Computed values

Formula & Space group & Case & Method & Remark & Result \\
\hline
La2CuSi2 & C2/m & - & r²SCAN & - & formation energy -0.71 eV/atom \\
NaCd4P3(11-20) & R-3m & t_film = 4.3 Å & PBEsol+D3(BJ) & - & ionization potential 3.37 eV \\
Y2GeAs & Cmcm & - & mBEEF & doubtful: it includes the strain energy of another functional's geometry & formation energy -1.32 eV/atom \\
Mg2BN2Br(010) & C2/c & t_film = 9.9 Å & HSE12s & - & ionization potential 6.05 eV \\
Y3Zn2Al3 & Cmcm & neutral Al-on-Zn antisite, 48-atom cell, from the pure elements & HSE & doubtful: it includes the strain energy of another functional's geometry & formation energy -0.12 eV \\
Sc6Au5Ag & Cmmm & - & r²SCAN & - & volume 19.5 Å³/atom \\
K2AgBi & Cmcm & point defect Sn_Bi, 1 out of 8 & r²SCAN & - & net spin moment of the cell 1 μB; largest spin moment on one atom 0.250 μB \\
HfZrMo(100) & I4mm & t_film = 8.4 Å & MACE-MPA-0 (machine-learned potential) & - & surface energy 2.04 J/m2 \\
CaMg4Pd2 & P42/mnm & - & HSE & - & density of states within about 0.4 eV of the Fermi level 0.360 states/eV per atom \\
VMo & Pm-3m & (110) surface, 12.9 Å film & WC & doubtful: it includes the strain energy of another functional's geometry & surface energy 2.93 J/m2 \\
Sc6Zn5Si & Cmmm & neutral point defect Sc_Zn (site 2 of 3), 36 atoms per supercell, pure elements as reference & r²SCAN & - & formation energy 1.61 eV \\
Y3Au2Ag3 & P-62m & - & GGA-PBEsol & - & volume 21.9 Å³/atom \\